{"formula": "TlIn₃ZrTe₄", "sg": "P-1, #2", "xc": "r2SCAN", "formation energy [eV/atom]": -0.54}
{"formula": "ordered CdS₀.₄Se₀.₄Te₀.₂", "sg": "Cm, #8", "xc": "PBEsol", "formation energy [eV/atom]": -0.55}